Computed values

crystal; space group; theory; result; experiment
RuAg3I2F6; C2/m; r2SCAN shifted to the HSE06 gap; "principal refractive index at 589 nm (30° from a) 1.90; nb(589 nm) 1.92; 589 nm refractive index for polarization 31° off the c-axis 2.18"; -
LaAgPoS; R-3m; r2SCAN+rVV10 shifted to the HSE06 gap; "refractive index perpendicular to the c axis at 589 nm 3.66; refractive index n in the crystallographic c direction at λ = 589 nm 3.56"; -
HfInCuSe4; Imma; r2SCAN shifted to the HSE06 gap; "refractive index along the a axis at 589 nm 3.93; nb(589 nm) 3.44; refractive index n in the crystallographic c direction at λ = 589 nm 3.76"; -
Y2MgGeO6; R-3; r2SCAN shifted to the HSE06 gap; "refractive index perpendicular to the c axis at 589 nm 1.98; refractive index n in the crystallographic c direction at λ = 589 nm 1.93"; -
ZrS2; P21/m; r2SCAN shifted to the HSE06 gap; "principal refractive index at 589 nm (axis close to the bc-plane normal) 3.30; nb(589 nm) 3.39; 589 nm refractive index for polarization 9° off the c-axis 3.83"; ZrS2 (P-3m1): refractive index 3.14 (in the basal plane)
AgRb2CsS2; Pnnm; r2SCAN+rVV10 shifted to the HSE06 gap; "refractive index along the a axis at 589 nm 2.14; nb(589 nm) 2.01; refractive index n in the crystallographic c direction at λ = 589 nm 1.95"; -
In2TbRbI6; R3; r2SCAN+rVV10 shifted to the HSE06 gap; "refractive index perpendicular to the c axis at 589 nm 2.29; refractive index n in the crystallographic c direction at λ = 589 nm 2.21"; -
IrKCl2F4; P4_2/mcm; r2SCAN shifted to the HSE06 gap; "refractive index perpendicular to the c axis at 589 nm 2.29; refractive index n in the crystallographic c direction at λ = 589 nm 1.70"; -
FeCaKCl5; C2/c; r2SCAN+U+rVV10 shifted to the HSE06 gap; "principal refractive index at 589 nm (axis close to the bc-plane normal) 1.66; nb(589 nm) 1.68; 589 nm refractive index for polarization 4° off the c-axis 1.68"; -
In4ZnP4S; R3m; r2SCAN+rVV10 shifted to the HSE06 gap; "refractive index perpendicular to the c axis at 589 nm 3.19; refractive index n in the crystallographic c direction at λ = 589 nm 3.25"; -
NaCdGaF6; P-31c; r2SCAN shifted to the HSE06 gap; "refractive index perpendicular to the c axis at 589 nm 1.47; refractive index n in the crystallographic c direction at λ = 589 nm 1.46"; -
SnBeTl2S4; I-4; r2SCAN+rVV10 shifted to the HSE06 gap; "refractive index perpendicular to the c axis at 589 nm 2.96; refractive index n in the crystallographic c direction at λ = 589 nm 2.66"; -
La7CoCl12; R-3; r2SCAN+rVV10 shifted to the HSE06 gap; "refractive index perpendicular to the c axis at 589 nm 2.07; refractive index n in the crystallographic c direction at λ = 589 nm 1.96"; -
LiP7; I4_1/acd; r2SCAN shifted to the HSE06 gap; "refractive index perpendicular to the c axis at 589 nm 3.08; refractive index n in the crystallographic c direction at λ = 589 nm 3.54"; -
C14H32Cl8Fe2N4O6; P-1; r2SCAN+rVV10 shifted to the HSE06 gap; "principal refractive index at 589 nm (axis close to the bc-plane normal) 1.70; 589 nm refractive index for polarization 13° off the c-axis 1.72; index of refraction at 589 nm along a principal axis tilted 24° from b 1.73"; -
V2IBr3; C2/m; r2SCAN+U+rVV10 shifted to the HSE06 gap; "refractive index n at 589 nm for polarisation normal to (100) 2.01; refractive index n in the crystallographic c direction at λ = 589 nm 2.07; nb(589 nm) 2.08"; -
ZnBiO2Cl; P2_1/m; r2SCAN+rVV10 shifted to the HSE06 gap; "principal refractive index at 589 nm (26° from a) 2.07; nb(589 nm) 2.11; 589 nm refractive index for polarization 25° off the c-axis 2.12"; -
MoK2As2O9; P2_1/c; r2SCAN shifted to the HSE06 gap; "principal refractive index at 589 nm (51° from a) 1.74; nb(589 nm) 1.78; 589 nm refractive index for polarization 25° off the c-axis 1.88"; -
HfInAgS3; Cmcm; r2SCAN shifted to the HSE06 gap; "refractive index along the a axis at 589 nm 3.31; nb(589 nm) 3.87; refractive index n in the crystallographic c direction at λ = 589 nm 3.59"; -
Y2O2Te; P6_3/mmc; r2SCAN shifted to the HSE06 gap; "refractive index perpendicular to the c axis at 589 nm 2.58; refractive index n in the crystallographic c direction at λ = 589 nm 2.65"; -
BeS; P4_2/mnm; r2SCAN shifted to the HSE06 gap; "refractive index perpendicular to the c axis at 589 nm 2.25; refractive index n in the crystallographic c direction at λ = 589 nm 2.22"; -
SnPbBa; P3m1; r2SCAN shifted to the HSE06 gap; "refractive index perpendicular to the c axis at 589 nm 4.31; refractive index n in the crystallographic c direction at λ = 589 nm 3.42"; -
Rb2BrClF8; Immm; r2SCAN shifted to the HSE06 gap; "refractive index along the a axis at 589 nm 1.40; nb(589 nm) 1.79; refractive index n in the crystallographic c direction at λ = 589 nm 1.81"; -
Ba2MgGa2P4; C2/m; r2SCAN shifted to the HSE06 gap; "nb(589 nm) 3.37; 589 nm refractive index for polarization 9° off the c-axis 3.58; principal refractive index at 589 nm (axis close to the bc-plane normal) 3.74"; -
NaAlSn2F8; P-1; r2SCAN shifted to the HSE06 gap; "principal refractive index at 589 nm (14° from a) 1.60; index of refraction at 589 nm along a principal axis tilted 24° from b 1.63; n(589 nm) nearly ⊥ ab 1.66"; -
W3Sr5O14; Cc; r2SCAN shifted to the HSE06 gap; "refractive index along the a axis at 589 nm 2.07; nb(589 nm) 2.09; refractive index n in the crystallographic c direction at λ = 589 nm 2.15"; -
SnBaNa2Te4; I-42m; r2SCAN+rVV10 shifted to the HSE06 gap; "refractive index perpendicular to the c axis at 589 nm 3.23; refractive index n in the crystallographic c direction at λ = 589 nm 3.09"; -
C12H12Br2N2Zn; P-1; r2SCAN+rVV10 shifted to the HSE06 gap; "principal refractive index at 589 nm (38° from a) 1.69; 589 nm refractive index for polarization 38° off the c-axis 1.81; index of refraction at 589 nm along a principal axis tilted 52° from b 1.88"; -
WScF6; R-3; r2SCAN+U shifted to the HSE06 gap; "refractive index perpendicular to the c axis at 589 nm 1.60; refractive index n in the crystallographic c direction at λ = 589 nm 1.61"; -
Rb3Sr2NpTe6; C2/m; r2SCAN+rVV10 shifted to the HSE06 gap; "principal refractive index at 589 nm (5° from a) 1.82; nb(589 nm) 2.31; n(589 nm) nearly ⊥ ab 2.70"; -
MnRb4F6; R-3c; r2SCAN+U shifted to the HSE06 gap; "refractive index perpendicular to the c axis at 589 nm 1.46; refractive index n in the crystallographic c direction at λ = 589 nm 1.47"; -
AgOsP2O8; C2/m; r2SCAN shifted to the HSE06 gap; "n(589 nm, E ⊥ ab) 1.23; principal refractive index at 589 nm (25° from a) 2.27; index of refraction at 589 nm along a principal axis tilted 25° from b 2.68"; -